Calculated properties

| Compound | Space group | System | Theory | Remark | Result |
|---|---|---|---|---|---|
| Y6CoBi2 | Imm2 | (031) surface | r2SCAN+rVV10 | - | surface energy 1.1 J/m2 |
| YOs2Si2 | I4/mmm | - | r2SCAN | - | magnetic moment 0.0 μB/atom |
| Sr4Zn | #139 | (110) face | r2SCAN | - | work function 2.6 eV |
| LiSm2FeO6 | #14 | - | r2SCAN | without scattering by spins | lattice thermal conductivity along a at 300 K by the Boltzmann equation in r2SCAN 4.61 W/(m K); lattice thermal conductivity along b at 300 K by the Boltzmann equation in r2SCAN 3.41 W/(m K); lattice thermal conductivity along c at 300 K by the Boltzmann equation in r2SCAN 5.70 W/(m K); mean lattice thermal conductivity with one isotope of each element at 300 K by the Boltzmann equation in r2SCAN 4.63 W/(m K); lattice thermal conductivity in its best direction at 300 K by the Boltzmann equation in r2SCAN 5.74 W/(m K) |
| Ba2ZnSb2 | Ibam | - | r2SCAN+rVV10 | - | shear modulus 20 GPa; Young's modulus 50 GPa |
| HfFe6Al6 | #71 | - | r2SCAN | - | theoretical band gap 0.0 eV |
| ZrTaC2 | #123 | - | r2SCAN | - | volume 12 Å³/atom |
| K2LiCuF6 | #225 | - | r2SCAN+U | without scattering by spins | lattice thermal conductivity along a at 300 K by the Boltzmann equation in r2SCAN+U 2.31 W/(m K); lattice thermal conductivity along b at 300 K by the Boltzmann equation in r2SCAN+U 2.31 W/(m K); lattice thermal conductivity along c at 300 K by the Boltzmann equation in r2SCAN+U 2.31 W/(m K); lattice thermal conductivity in its best direction at 300 K by the Boltzmann equation in r2SCAN+U 2.31 W/(m K); mean lattice thermal conductivity with one isotope of each element at 300 K by the Boltzmann equation in r2SCAN+U 2.32 W/(m K) |
| CaZrTeO6 | P312 | - | r2SCAN | - | shear modulus 50 GPa; Young's modulus 129 GPa |
| Zn5SeS4 | #119 | (100) face | r2SCAN | - | surface energy 0.5 J/m2 |
| TlIn2GaTe4 | #23 | - | r2SCAN+rVV10 | - | density 6.71 g/cm³; energy above competing phases 46 meV/atom; cohesive energy 2.99 eV/atom |
| BaMg2O3 | #71 | (105) face | r2SCAN | - | surface energy 1.1 J/m2 |
| Y3CuO6 | #2 | - | r2SCAN+U | - | shear modulus 68 GPa; Young's modulus 178 GPa |
| BiTeS3 | #11 | - | r2SCAN+rVV10 | - | formation energy -0.1 eV/atom |
| Hf4N | #221 | - | r2SCAN | - | density 13.32 g/cm³; energy above competing phases 82 meV/atom; cohesive energy 6.81 eV/atom; states at Fermi level 0.86 per eV per atom |
| Pr2B5 | #15 | - | r2SCAN | - | formation energy -0.6 eV/atom |
| Zn5Se4S | #156 | - | r2SCAN+rVV10 | - | bulk modulus 70 GPa |
| Y3GaO | #63 | - | r2SCAN | - | density 5.55 g/cm³; energy above competing phases 36 meV/atom; cohesive energy 5.19 eV/atom; states at Fermi level 0.51 per eV per atom |
| Li2EuSiTe4 | #121 | (110) face | r2SCAN | - | surface energy 0.3 J/m2 |
| SrPd2Zn9 | I41/amd | - | r2SCAN | - | formation energy -0.4 eV/atom |
| Ag2CdZn | #123 | - | r2SCAN | - | volume 17 Å³/atom |
| hardystonite (Ca2ZnSi2O7) | - | - | a fit to the RPA's screening (on r2SCAN's bands) | - | inverse range of the screening 1.42 Å⁻¹ |
| elpasolite Rb2NaCrF6 | - | - | Boltzmann equation in the hybrid HSE06 | without scattering by spins | ratio of the best direction's lattice thermal conductivity to the worst's at 300 K by the Boltzmann equation in HSE06 1.00; lattice thermal conductivity in its worst direction at 300 K by the Boltzmann equation in HSE06 2.03 W/(m K); mean lattice thermal conductivity in HSE06 at 300 K 2 W/(m K) |
| LuMoO4 | P2/c | temperature: 300 | r2SCAN | without scattering by spins | lattice thermal conductivity in its best direction at 300 K by the Boltzmann equation in r2SCAN 7.07 W/(m K); mean lattice thermal conductivity with one isotope of each element at 300 K by the Boltzmann equation in r2SCAN 6.15 W/(m K); lattice thermal conductivity along a at 300 K by the Boltzmann equation in r2SCAN 6.52 W/(m K); lattice thermal conductivity along b at 300 K by the Boltzmann equation in r2SCAN 4.92 W/(m K); lattice thermal conductivity along c at 300 K by the Boltzmann equation in r2SCAN 6.89 W/(m K) |